LAK on r2SCAN geometries gives a Ga atom (bonded to 4 O; 3.84 Å from the defect) at an O vacancy holding one H (charge +1; as H on metal; the missing O was bonded to 1 In and 2 Ga; nearest metals Ga at 1.8 Å, Ga at 1.9 Å, In at 2.1 Å, Ga at 3.0 Å and Ga at 3.3 Å) in amorphous In-Ga oxide (In:Ga = 1:2) (remark: such values missed their lab check; a learned potential made the glass) a ⁷¹Ga quadrupolar coupling constant C_Q of -17.3 MHz.

r²SCAN gives a Ga atom (bonded to 4 O; 3.82 Å from the defect) at interstitial H (charge -1; as a hydroxyl; nearest metals Ga at 2.4 Å, Zn at 2.5 Å, Zn at 2.6 Å, Zn at 2.6 Å and Ga at 2.7 Å) in non-crystalline Ga-Zn oxide of metal composition Ga:Zn = 2:1 (remark: such values missed their lab check; a learned potential made the glass; metals trap two of the electrons; includes a lasting rearrangement of the glass) a ⁷¹Ga quadrupolar coupling constant C_Q of -18.1 MHz and an EFG tensor asymmetry of 0.34.

r2SCAN with semicore states predicts that a Ga atom (bonded to 5 O at 1.88 to 2.32 Å) in amorphous In-Ga-Zn oxide (In:Ga:Zn = 3:2:1) (defect-free, quenched sample 5) (remark: such values missed their lab check; a learned potential made the glass) has a ⁷¹Ga quadrupolar coupling constant C_Q of -18.7 MHz.

HSE06 on r2SCAN geometries predicts that a Ga atom (bonded to 4 O; 4.00 Å from the defect) at interstitial H (charge +1; as a hydroxyl; nearest metals Ga at 2.4 Å, Ga at 2.5 Å, Ga at 3.0 Å, Ga at 3.1 Å and Ga at 3.2 Å) in amorphous Ga2O3 (a-Ga2O3) (remark: such values missed their lab check; a learned potential made the glass) has a ⁷¹Ga quadrupolar coupling constant C_Q of 18.1 MHz.

HSE06 on r2SCAN geometries predicts that a Ga atom (bonded to 4 O; 2.71 Å from the defect) at an O vacancy holding one H (charge -1; as H on metal; the missing O was bonded to 2 Ga and 1 Zn; nearest metals Ga at 1.2 Å, Ga at 1.8 Å, Zn at 2.1 Å, Ga at 3.4 Å and Ga at 3.7 Å) in non-crystalline Ga-Zn oxide of metal composition Ga:Zn = 1:1 (remark: such values missed their lab check; a learned potential made the glass; metals trap two of the electrons; the sign means little, as η is near 1) has a ⁷¹Ga quadrupolar coupling constant C_Q of -24.9 MHz.

LAK on r2SCAN geometries predicts that a Ga atom (bonded to 4 O at 1.81 to 1.89 Å) (the lower in coupling of 2 such) in a-In–Ga–Zn–O with cation ratio In:Ga:Zn = 1:1:4 (defect-free, quenched sample 5) (remark: such values missed their lab check; a learned potential made the glass) has a ⁷¹Ga quadrupolar coupling constant C_Q of -12.7 MHz.

LAK on r2SCAN geometries predicts that a Ga atom (neighbours O at 1.87, 1.89, 1.90 and 1.93 Å; H at 1.86 Å; nearest metal In at 3.12 Å; 1.86 Å from the defect) at an O vacancy holding one H (charge -1; as H on metal; the missing O was bonded to 2 In and 1 Ga; nearest metals Ga at 1.9 Å, In at 2.1 Å, In at 2.3 Å, In at 3.2 Å and Ga at 3.3 Å) in amorphous In-Ga oxide (In:Ga = 2:1) (remark: such values missed their lab check; a learned potential made the glass; metals trap two of the electrons, and in HSE06 such forms are almost never as stable as charge +1; the sign means little, as η is near 1) has a ⁷¹Ga quadrupolar coupling constant C_Q of 9.6 MHz and an EFG tensor asymmetry of 0.98.

r²SCAN predicts that a Ga atom (bonded to 4 O; to 5 O without the defect; 1.89 Å from the defect) at an O vacancy (charge +2; the missing O was bonded to 1 In, 1 Ga and 1 Zn; nearest metals Ga at 1.9 Å, Zn at 2.0 Å, In at 2.6 Å, Ga at 3.3 Å and Ga at 3.3 Å) in a-In–Ga–Zn–O with cation ratio In:Ga:Zn = 2:1:2 (remark: such values missed their lab check; a learned potential made the glass; includes a lasting rearrangement of the glass) has a ⁷¹Ga quadrupolar coupling constant C_Q of 20.8 MHz and an EFG tensor asymmetry of 0.59.

HSE06 on r2SCAN geometries gives a Ga atom (bonded to 4 O; 2.85 Å from the defect) at interstitial H (charge +1; as a hydroxyl; nearest metals Ga at 2.3 Å, Ga at 2.6 Å, Ga at 2.8 Å, Ga at 2.8 Å and Ga at 2.8 Å) in non-crystalline In-Ga oxide of metal composition In:Ga = 1:5 (remark: such values missed their lab check; a learned potential made the glass) a ⁷¹Ga quadrupolar coupling constant C_Q of -12.6 MHz.

r²SCAN gives a Ga atom (with a share of the trapped electrons; neighbours O at 1.91, 1.98 and 1.99 Å; nearest metal Zn at 2.44 Å; 1.62 Å from the defect) at an O vacancy holding one H (charge -1; as H on metal; the missing O was bonded to 1 Ga and 3 Zn; nearest metals Ga at 1.6 Å, Zn at 1.8 Å, Zn at 2.1 Å, Zn at 2.7 Å and Ga at 3.2 Å) in non-crystalline Ga-Zn oxide of metal composition Ga:Zn = 1:5 (remark: such values missed their lab check; a learned potential made the glass; metals trap two of the electrons, and in HSE06 such forms are almost never as stable as charge +1) a ⁷¹Ga quadrupolar coupling constant C_Q of -27.7 MHz and an EFG tensor asymmetry of 0.69.

HSE06 on r2SCAN geometries predicts that a Ga atom (neighbours O at 1.87, 1.87 and 1.91 Å; H at 1.51 Å; nearest metal In at 2.96 Å; 1.51 Å from the defect) at an O vacancy with one H 4.0 Å away (charge -1; as H on metal; the missing O was bonded to 2 In and 1 Ga; the metals nearest to the vacant site are Zn at 1.7 Å, In at 2.0 Å, In at 2.5 Å, Zn at 3.0 Å and Ga at 3.5 Å) in amorphous InGaZnO4 generated with a cooling rate of 270 K/ps (remark: such values missed their lab check; a learned potential made the glass; it may ionize in a larger cell; metals trap two of the electrons, and in HSE06 such forms are almost never as stable as charge +1) has a ⁷¹Ga quadrupolar coupling constant C_Q of -39.9 MHz and an EFG tensor asymmetry of 0.34.

r²SCAN gives a Ga atom (neighbours O at 1.92, 1.93, 2.01 and 2.09 Å; H at 1.55 Å; nearest metal Ga at 2.87 Å; 1.55 Å from the defect) at interstitial H (charge -1; as H on metal; nearest metals Ga at 1.6 Å, Ga at 2.3 Å, Ga at 2.6 Å, Ga at 3.0 Å and Ga at 3.2 Å) in non-crystalline Ga-Zn oxide of metal composition Ga:Zn = 5:1 (remark: such values missed their lab check; a learned potential made the glass; usually not the lowest form at this charge) a ⁷¹Ga quadrupolar coupling constant C_Q of -29.6 MHz and an EFG tensor asymmetry of 0.54.

LAK on r2SCAN geometries predicts that a Ga atom (bonded to 4 O at 1.82 to 1.86 Å) (the lower in coupling of 2 such) in amorphous Ga-Zn oxide (Ga:Zn = 1:2) (defect-free, quenched sample 3) (remark: such values missed their lab check; a learned potential made the glass) has a ⁷¹Ga quadrupolar coupling constant C_Q of -8.1 MHz.

LAK on r2SCAN geometries predicts that a Ga atom (bonded to 4 O at 1.84 to 1.92 Å) (the lower in coupling of 2 such) in a-In–Ga–Zn–O with cation ratio In:Ga:Zn = 2:3:1 (defect-free, quenched sample 6) (remark: such values missed their lab check; a learned potential made the glass) has a ⁷¹Ga quadrupolar coupling constant C_Q of 20.1 MHz.

LAK on r2SCAN geometries gives a Ga atom (bonded to 4 O; 3.85 Å from the defect) at an O vacancy (charge +2; the missing O was bonded to 2 In and 1 Ga; nearest metals In at 2.5 Å, Ga at 2.6 Å, In at 2.6 Å, In at 3.2 Å and In at 3.5 Å) in a-In–Ga–Zn–O with cation ratio In:Ga:Zn = 4:1:1 (remark: such values missed their lab check; a learned potential made the glass) a ⁷¹Ga quadrupolar coupling constant C_Q of 15.3 MHz.

LAK on r2SCAN geometries gives a Ga atom (bonded to 4 O; to 5 O without the defect; 3.86 Å from the defect) at an O vacancy holding two H (charge 0; as two H on metals; the missing O was bonded to 2 In and 1 Ga; nearest metals In at 1.8 Å, Ga at 2.0 Å, In at 2.9 Å, Zn at 3.1 Å and In at 3.3 Å) in a-In–Ga–Zn–O with cation ratio In:Ga:Zn = 3:1:1 (remark: such values missed their lab check; a learned potential made the glass; includes a lasting rearrangement of the glass) a ⁷¹Ga quadrupolar coupling constant C_Q of -28.3 MHz.

HSE06 on r2SCAN geometries predicts that a Ga atom (bonded to 4 O; 2.97 Å from the defect) at an O vacancy holding one H (charge +1; as H on metal; the missing O was bonded to 2 In and 1 Ga; nearest metals In at 2.1 Å, In at 2.3 Å, Ga at 2.7 Å, Zn at 3.0 Å and Ga at 3.2 Å) in a-In–Ga–Zn–O with cation ratio In:Ga:Zn = 2:1:3 (remark: such values missed their lab check; a learned potential made the glass; includes a lasting rearrangement of the glass) has a ⁷¹Ga quadrupolar coupling constant C_Q of 10.8 MHz.

LAK on r2SCAN geometries predicts that a Ga atom (bonded to 4 O; 3.44 Å from the defect) at an O vacancy holding one H (charge -1; as H on metal; the missing O was bonded to 2 In, 1 Ga and 1 Zn; nearest metals Ga at 2.1 Å, In at 2.2 Å, Zn at 2.2 Å, In at 2.4 Å and Zn at 3.2 Å) in a-In–Ga–Zn–O with cation ratio In:Ga:Zn = 1:3:2 (remark: such values missed their lab check; a learned potential made the glass; it may ionize in a larger cell; metals trap two of the electrons, and in HSE06 such forms are almost never as stable as charge +1) has a ⁷¹Ga quadrupolar coupling constant C_Q of 14.2 MHz.

r2SCAN with semicore states predicts that a Ga atom (bonded to 4 O at 1.85 to 1.89 Å) in non-crystalline In-Ga oxide of metal composition In:Ga = 1:1 (defect-free, quenched sample 7) (remark: such values missed their lab check; a learned potential made the glass) has a ⁷¹Ga quadrupolar coupling constant C_Q of -11.7 MHz.

LAK on r2SCAN geometries gives a Ga atom (bonded to 4 O at 1.80 to 1.90 Å) (the lower in coupling of 2 such) in amorphous In-Ga-Zn oxide (In:Ga:Zn = 1:4:1) (defect-free, quenched sample 8) (remark: such values missed their lab check; a learned potential made the glass) a ⁷¹Ga quadrupolar coupling constant C_Q of -18.9 MHz.

LAK on r2SCAN geometries gives a Ga atom (bonded to 4 O at 1.81 to 1.89 Å) (the lower in coupling of 2 such) in a-In–Ga–Zn–O with cation ratio In:Ga:Zn = 5:1:3 (defect-free, quenched sample 5) (remark: such values missed their lab check; a learned potential made the glass) a ⁷¹Ga quadrupolar coupling constant C_Q of -13.2 MHz.

r2SCAN with semicore states gives a Ga atom (bonded to 4 O at 1.82 to 1.92 Å) (the higher in coupling of 2 such) in a-In–Ga–Zn–O with cation ratio In:Ga:Zn = 1:2:1 (defect-free, quenched sample 6) (remark: such values missed their lab check; a learned potential made the glass) a ⁷¹Ga quadrupolar coupling constant C_Q of 26.7 MHz.

HSE06 on r2SCAN geometries gives a Ga atom (bonded to 4 O; 3.85 Å from the defect) at an O vacancy with one H 4.3 Å away (charge -1; as H on metal; the missing O was bonded to 2 In and 2 Zn; the metals nearest to the vacant site are In at 1.7 Å, Zn at 1.9 Å, Zn at 2.0 Å, Zn at 2.6 Å and Zn at 3.3 Å) in amorphous In-Ga-Zn oxide (In:Ga:Zn = 1:1:2) (remark: such values missed their lab check; a learned potential made the glass; it may ionize in a larger cell; metals trap two of the electrons, and in HSE06 such forms are almost never as stable as charge +1; includes a lasting rearrangement of the glass) a ⁷¹Ga quadrupolar coupling constant C_Q of 22.8 MHz.